crystal; space group; functional; average volume per atom [Å3/atom]
Ga2KPt2; P-3m1, trigonal; DFT (r2SCAN); 23.9